At the HSE06-D3(BJ)//r²SCAN+rVV10 level, the etch step (*Ge)3Ge(OCH3) + H2O(g) → (*Ge)2Ge(OCH3)(OH) + *GeH (H2O breaking the Ge-Ge back bond) on Ge(111) surface with each topmost Ge atom bonded to one H atom (1.25 nm² supercell) (remark: not checked against measurements) shows an energy of adsorption before reaction (negative = favourable) of -0.34 eV and a reaction energy ΔE<sub>r</sub> (product relative to isolated reactants) of 0.90 eV.
According to r²SCAN+rVV10, the reaction O-H* + ZrBr4 → O-ZrBr3* + HBr (first ligand exchange) on α-cristobalite SiO2(101) with 4.9 single silanols per nm² (1.63 nm² cell) (remark: not checked against measurements) has a pre-reaction adsorption energy (negative = energetically favorable) of -1.10 eV, an E<sub>rxn</sub> (non-interacting reactants to non-interacting products) of -0.43 eV, an energy of the separated products relative to the separated reactants for the best site identified of -0.58 eV, an E(adsorbed products before desorption) − E(separated reactants) of -0.71 eV and a desorption energy of the gas-phase product of 0.28 eV.
According to RPBE//r²SCAN+rVV10, the etch step (*Si)(*SiH)2Si• + HCl(g) → (*Si)(*SiH)2SiCl + H(g) (the dangling bond taking Cl from HCl) on Si(110) surface with each topmost Si atom bonded to one H atom (1.25 nm² supercell) (remark: not checked against measurements) has an energy of adsorption before reaction (negative = favourable) of -0.01 eV and an E<sub>rxn</sub> (non-interacting products minus non-interacting reactants) of 0.69 eV.